Simulation summary

non-crystalline Ga-Zn oxide of metal composition Ga:Zn = 5:1, O atom (bonded to 3 Ga and 1 Zn; 3.70 Å from the defect) at interstitial H (charge -1; as H on metal; nearest metals Ga at 1.5 Å, Ga at 2.4 Å, Ga at 2.6 Å, Ga at 3.0 Å and Ga at 3.1 Å) by LAK on r2SCAN geometries (remark: such values missed their lab check; a learned potential made the glass; usually not the lowest form at this charge) -> NQCC C_Q for ¹⁷O 3.30 MHz
bare Ir(111) surface, ordered monolayer of the thiol C2H6S (R-SH → RS* + ½ H2, R = ethyl), grafting density 4.49 molecules/nm², 2 per simulation cell by BEEF-vdW on rev-vdW-DF2 geometries (remark: not checked against measurements) -> work function Φ of the uncoated substrate 5.72 eV
non-crystalline In-Zn oxide of metal composition In:Zn = 1:2, In atom (bonded to 6 O at 2.12 to 2.30 Å), pristine, quenched model 6 by HSE06 on r2SCAN geometries (remark: such values missed their lab check, which had only other elements; a learned potential made the glass) -> ¹¹⁵In NMR quadrupolar coupling parameter C_Q 112 MHz
low-density amorphous InGaZnO4 (5.24 g/cm³), O atom (bonded to 1 In and 2 Ga; 2.87 Å from the defect) at an O vacancy (charge 0; the missing O was bonded to 2 Ga and 1 Zn; nearest metals Ga at 1.3 Å, Ga at 1.5 Å, Zn at 3.1 Å, Ga at 3.9 Å and In at 3.9 Å) by r2SCAN (remark: such values missed their lab check; a learned potential made the glass) -> NQCC C_Q for ¹⁷O 5.08 MHz, EFG asymmetry parameter η 0.25
an extra Ag atom in hydrogenated amorphous carbon (a-C:H) with 36% H, charge -1, Fermi level at mid-gap, mean over cells' lowest sites by r2SCAN+rVV10 on r2SCAN geometries (remark: not checked against measurements; the glass is a bond-switching model; the glass settled further in some cells) -> incorporation energy with respect to bulk Ag 2.83 eV, solution energy with a gas-phase Ag atom as reference -0.34 eV
[Ge(C4H3O5)(OH)3]²⁻ dissolved in water, trigonal bipyramidal, singlet, ligand bound by 1 alcohol O and 1 carboxyl O; ligand, in any protonation state: L-malate by ωB97M-V/SMD//B3LYP-D4 with no outer waters -> Wiberg bond index (WBI) of the Ge–O(alcohol) bond to the ligand 0.67, Wiberg bond index between Ge and the carboxyl O of the ligand 0.38, smallest WBI between Ge and coordinated OH⁻ 0.65, WBI_max(Ge–OH) 0.72
α-cristobalite SiO2(101) slab bearing 4.9 single silanols (≡Si-OH) per square nanometer of surface, band of the O-H stretch of weakly hydrogen-bonded OH bonded to Si (the lower in wavenumber of 2 such; one mode per cell) at the reacting site after the step O-MoOCl3* + H → O-MoOCl2* + HCl (earlier: MoOCl4 binds at O-H and loses Cl as HCl), 1.6 nm² per periodic cell by PBEsol (remark: not checked against measurements; the product may have lower forms) -> IR intensity per cell with the field normal to the surface 160 km/mol
titanium monosilicide in No. 62, randomly distributed substitutional Ti on Si sites, 6.2 per 100 lattice sites, i.e. 12% of the Si sublattice, ferromagnetic initialization by r2SCAN on PBEsol geometries (remark: some moments ended antiparallel, which may not be the lowest order; this functional tends to overestimate metals' moments; relaxed without spin) -> mean absolute local magnetic moment 0.06 Bohr magnetons, largest absolute magnetic moment on any atom 0.78 Bohr magnetons
O-vacancy defect near the interface between Al2SiO5 and GaN(0001), 2.4 Å into the amorphous Al2SiO5 from interface 1, the Ga face, (0001), of GaN against Al2SiO5, total charge 0, reaction: Si-Si + H2 → Si-H + H-Si by HSE06 (remark: one path at one site in one model; not checked against measurements) -> apparent activation energy relative to the separated neutral site and gas-phase H2 1.83 eV, formation energy of the final state from the neutral site and gas-phase H2 -0.84 eV
titanium diboride in No. 191, Sn_Ti center by PBEsol on r2SCAN geometries (remark: not checked against measurements; may not be converged with the cell's size) -> heat of solution of tin (references: bulk Sn and bulk Ti) 7.67 eV
bare Mo(110), surface Mo atom (bonded to 10 Mo, and to F and Ta of the adsorbate; level with the adsorbate-free surface's top heavy atom) beside intact adsorbed TaF5, coverage 0.89 per nm² by RPBE ΔSCF on r2SCAN+rVV10 geometries (remark: its lab check passed, but had no case like this; partly dissociated, with a bond stretched by over 18%) -> Mo 3d5/2 BE (vs. E_F, one-point calibration to experiment) 227.64 eV, XPS chemical shift of Mo 3d5/2 from the substrate component -0.26 eV
non-crystalline In-Zn oxide of metal composition In:Zn = 5:1, O atom (neighbours In at 2.18 Å (which has 6 O), In at 2.18 Å (6 O), In at 2.39 Å (6 O), In at 2.50 Å (6 O)), defect-free, melt-quenched sample 2, broadened by 1 eV, energy scale aligned to the experimental peak of ZnO by r2SCAN with half a core hole (remark: not checked against measurements; a learned potential made the glass) -> oxygen K-edge photoabsorption cross section at peak 1 of 3 1.20 Mb, σ_peak (O K-edge, 2nd of 3 peaks) 0.87 Mb, O K-edge absorption cross section at the 3rd of 3 peaks 0.94 Mb
oxygen interstitial defect in a-Ga-Zn-O, Ga/Zn = 1/5, site where the 0 charge state forms a peroxide anion, each O coordinated to two Zn, at 1.93 and 2.08 Å for one O and 1.94 and 1.98 Å for the other by r2SCAN (remark: a learned potential made the glass; not checked against measurements, and a related check on crystals missed; one site in one model; includes a lasting rearrangement of the glass) -> charge-state transition level (2-/0) referenced to the VBM 0.28 eV
bare Ti(0001) surface, ordered monolayer of the thiol C18H38S (R-SH → RS* + ½ H2, R = octadecyl), grafting density 3.85 molecules/nm², 2 per simulation cell by rev-vdW-DF2 (remark: not checked against measurements; r2SCAN+rVV10's magnetism here may be an artefact; without spin, though the layer may be magnetic) -> energy of reaction per attached molecule starting from the unfunctionalised substrate and the gas (negative if downhill) -4.33 eV, reaction energy per unit area relative to the uncoated surface and gas-phase molecules (negative = favorable) -16.7 eV/nm²
am-In2O3, H atom (neighbours In at 1.74 Å (which has 4 O); nearest O at 2.33 and 2.60 Å; H at 1.64 Å) at two interstitial H from a split H2 (charge 0; as one H on metal and a hydroxyl; the metals nearest to either H are In at 1.7 Å, In at 2.7 Å, In at 2.8 Å, In at 2.9 Å and In at 3.2 Å) by HSE06 on r2SCAN geometries (remark: such values missed their lab check, which had only other elements; a learned potential made the glass; includes a lasting rearrangement of the glass) -> electric quadrupole coupling constant C_Q of the ²H nucleus 0.061 MHz, EFG asymmetry parameter η 0.13
baddeleyite-type hafnium oxide, (Va_O–W_Hf) defect complex, charge +2, spin 1, on the O site with 3 Hf at a mean 2.08 Å, about C1 symmetry, nucleus: O with 1 W at 2.17 Å and 3 Hf at 2.17 to 2.23 Å, 2.17 Å from the atom with the most spin by HSE06 -> ¹⁷O A_iso -4.16 MHz, ¹⁷O anisotropic hfi parameter (A∥ − a)/2 -2.02 MHz, quadrupolar coupling constant χ of oxygen-17 -1.22 MHz, EFG asymmetry parameter η 0.80, local spin population from Voronoi analysis 0.049 electrons, s-orbital spin population in the atom's PAW sphere 0.001 electrons